We ran r2SCAN+rVV10 on the reaction NH2(surface) + HF(g) → F(surface) + NH3(g) on rearranged form of α-cristobalite SiO2(101) with NH2, after replacing 2.5 NH2 per nm² by F (1.63 nm² cell) (remark: not checked against measurements; the surface is metastable, as it has a lower form) and found that its mean energy of reaction for building up this coverage from zero is -0.84 eV and its average ΔE of reaction over the coverage range from 1.2 per nm² to the present coverage is -0.84 eV.